Crystal; Symmetry; Functional; Result
Sc3IrAg; Cmcm; r2SCAN; states at Fermi level with spin-orbit coupling 0.57 per eV per atom
Cs3Ca2Br3Cl4; Immm; r2SCAN+rVV10; "energy above hull 31 meV/atom; cohesive energy 3.81 eV/atom; density 3.34 g/cm³"
SrGaZr2N4; Cmcm; r2SCAN; "reflectance (450 nm) 23 %; reflectance (550 nm) 26 %; reflectance (633 nm) 21 %; reflectance (650 nm) 21 %"
CrMnPtGa; F-43m; r2SCAN; "states at the Fermi level per eV per atom of its element (Cr 3d) 1.37; states at the Fermi level per eV per atom of its element (Mn 3d) 0.30; states at the Fermi level per eV per atom of its element (Pt 5d) 0.49; states at the Fermi level per eV per atom of its element (Ga 4s) 0.047; states at the Fermi level per eV per atom of its element (Ga 4p) 0.43"
YNi6Ga6; Immm; r2SCAN; "electrons per atom (filled shells, Ga 4p) 2.3; band centre from the Fermi level (filled shells, Ga 4p) -3.92 eV"
ErHCl; R-3m; r2SCAN+rVV10; "field gradient Vzz (H) 0.04 ×10²¹ V/m²; field gradient Vzz (Cl) -0.18 ×10²¹ V/m²; field gradient's asymmetry (Cl) 0.00; quadrupole coupling size (Cl) 0.352 MHz; highest NQR line (Cl) 0.176 MHz"
V7(PO4)6; P-1; r2SCAN+U; "electron density of states mass 12 m_e; effective density of conduction states at 300 K 1.1e+21 per cm³; distance to the next conduction band of its spin 0.01 eV; hole density of states mass 14 m_e; effective density of valence states at 300 K 1.3e+21 per cm³; distance to the next valence band of its spin 0.04 eV"
Sc6PdIn2; P-62m; r2SCAN; "states at the Fermi level per eV per atom of its element (Sc 3d) 0.79; states at the Fermi level per eV per atom of its element (Pd 4d) 0.084; states at the Fermi level per eV per atom of its element (In 5s) 0.017; states at the Fermi level per eV per atom of its element (In 5p) 0.26"
Sc3TiCo2; Cmcm; r2SCAN; "quadrupole coupling size (Co) 48.7 MHz; highest NQR line (Co) 10.4 MHz"
RbKMnI4; P21/m; r2SCAN+U+rVV10; calculated band gap 3.82 eV
C7H6ClNO5; P-1; r2SCAN+rVV10 shifted to the HSE06 gap; "refractive index at 589 nm (at 31° from b) 1.53; refractive index at 589 nm (at 40° from a) 1.96; refractive index at 589 nm (at 46° from c) 2.05"
CuMn2S4; Fd-3m; r2SCAN; "field gradient's asymmetry (S) 0.00; quadrupole coupling size (S) 1.28 MHz; highest NQR line (S) 0.639 MHz"
LaScMnGe2; I-4m2; r2SCAN; energy of formation -0.78 eV/atom
Ti3Rh12Sn; P4/mmm; r2SCAN; "interband ε2 (3 eV) 25; interband ε2 (5 eV) 7.1"
Sr3Cu2In3; C2/m; r2SCAN; states at the Fermi level 0.48 per eV per atom
Nb4FeC2; Cmcm; r2SCAN; "mean Bader basin volume (Nb) 13.7 Å³; mean Bader basin volume (Fe) 16.7 Å³; mean Bader basin volume (C) 11.7 Å³"
Ca3Cu2Ge4; C2/m; r2SCAN; "permittivity at 633 nm (ε1) 6.3; permittivity at 633 nm (ε2) 12"
Mo2Fe3B2; Cmmm; r2SCAN; "magnetisation 1.20 T; spin polarisation at Fermi level 7 %"
Sc4FeRu; P4/mmm; r2SCAN; "log moment slope with log volume 3.58; hydrostatic bulk modulus 67.1 GPa"
Cr4Se3S3; R3; r2SCAN; "shear modulus 49.1 GPa; Young's modulus 118 GPa; Poisson ratio 0.21; density 4.81 g/cm³; hydrostatic bulk modulus 66.6 GPa; universal anisotropy index 0.15"
Mg9In2Sn; P4/mmm; r2SCAN; "states at the Fermi level per eV per atom of its element (In 5s) 0.064; states at the Fermi level per eV per atom of its element (In 5p) 0.72; states at the Fermi level per eV per atom of its element (Sn 5s) 0.051; states at the Fermi level per eV per atom of its element (Sn 5p) 0.47"
MgV2O2F6; C2; r2SCAN+U shifted to the HSE06 gap; "refractive index at 589 nm (at 36° from a) 1.57; refractive index at 589 nm (at 18° from c) 1.88; refractive index at 589 nm (along b) 1.94"
Rh2ZrIn; Fm-3m; r2SCAN; energy of formation -0.83 eV/atom
BaCuAgAs2; I-4m2; r2SCAN; "electrons per atom (filled shells, As 4s) 1.8; band centre from the Fermi level (filled shells, As 4s) -11.22 eV; electrons per atom (filled shells, As 4p) 4.2; band centre from the Fermi level (filled shells, As 4p) -3.33 eV"